Computed values

HSE06 run on strontium orthostannate in P42/ncm, #138 finished: magnetic moment = 0.00 μB per atom
r²SCAN+rVV10 run on Cs2Ta2Te3S3 in C2, #5 finished: formation energy = -1.08 eV per atom
r2SCAN run on AgNiVO4 (silver nickel vanadium oxide) in P4122, #91 finished: bulk modulus = 150 GPa
r2SCAN run on Bi3Ga5O12 (bismuth gallium oxide) in P1, #1 finished: density = 7.38 g/cm³, energy above competing phases = 12 meV/atom, cohesive energy = 4.55 eV/atom